Calculated properties

stannite Cu2ZnGeSe4 (I-42m), (101) surface / the study of adsorption in HSE06 (starting from r²SCAN's structures) / ΔE_S* (HSE06): -0.42 eV
AuSeTl (Cmcm), (110) surface plane, slab: large / the study of adsorption in HSE06 (starting from r²SCAN's structures) / ΔE_S* (HSE06): 0.47 eV